With r2SCAN+rVV10//rev-vdW-DF2, we obtain for the reaction Ru(hfac)2(CO)2* → Ru(CF3C(O)CC(CF3)O)(hfac)(CO)2* + H* on Ru(0001) precovered with 5.0 O per nm² (1.59 nm² cell, hfac: hexafluoroacetylacetonate) (remark: the same calculation in rev-vdW-DF2 missed its lab check on clean surfaces' barriers; the barrier may be too high, as the path starts above the reactants' lowest state; any barrier to entering the layer is left out) a TS energy vs. gas-phase reactant of -1.89 eV.